compound & space group & case & theory & result \\
\hline
Si$_2$CGe & Pmc2$_1$, orthorhombic & - & AM05 & volume 15.1 Å³/atom \\
PdAgCuO4 & Imma & +0.5% biaxial strain in the (001) plane & PBEsol+DMFT & calculated band gap 0.00 eV \\
MgZn3Se2Te2 & Cmm2 & - & r²SCAN0 & calculated smallest direct gap 2.992 eV; median energy of the optical transitions 6.905 eV \\
Zr$_2$TiS$_2$Se$_4$ & P3m1, trigonal & biaxially strained by -2% in the (0001) plane & r²SCAN+D3(BJ) & lattice constant a 3.599 Å; lattice constant c 18.20 Å; density 4.965 g/cm³; mean distance to the nearest neighbour 2.587 Å; shortest distance from S to its first shell of neighbours 2.548 Å; longest distance from S to its first shell of neighbours 2.548 Å \\